{"formula": "SnInTe2", "sg": "No. 166", "xc": "r2SCAN", "room-temperature resistivity [uOhm cm]": 59.6}
{"formula": "Al6Pd5", "sg": "No. 71", "xc": "r2SCAN", "room-temperature resistivity [uOhm cm]": 13.6}
{"formula": "Zr3YN4", "sg": "No. 65", "xc": "r2SCAN", "room-temperature resistivity [uOhm cm]": 17.6}
{"formula": "GaSrGe", "sg": "No. 194", "xc": "PBEsol", "room-temperature resistivity [uOhm cm]": 104.9}
{"formula": "anti-CdI2-type Ti2O", "xc": "PBEsol", "room-temperature resistivity [uOhm cm]": 22.6}
{"formula": "ZnPdTm", "sg": "No. 189", "xc": "r2SCAN", "room-temperature resistivity [uOhm cm]": 52.7}
{"formula": "TaTiSi", "sg": "No. 69", "xc": "r2SCAN", "room-temperature resistivity [uOhm cm]": 28.3}
{"formula": "β1-Mg3Nd", "xc": "PBEsol", "room-temperature resistivity [uOhm cm]": 20.5}
{"formula": "Ni2ScSi3", "sg": "No. 139", "xc": "PBEsol", "room-temperature resistivity [uOhm cm]": 24.8}
{"formula": "monoclinic Nb6C5", "sg": "C2/m", "xc": "r2SCAN", "room-temperature resistivity [uOhm cm]": 34.5}
{"formula": "Sn3Ag8", "sg": "No. 12", "xc": "r2SCAN", "room-temperature resistivity [uOhm cm]": 15.2}
{"formula": "Al2Sr3Si2", "sg": "No. 71", "xc": "r2SCAN", "room-temperature resistivity [uOhm cm]": 55.8}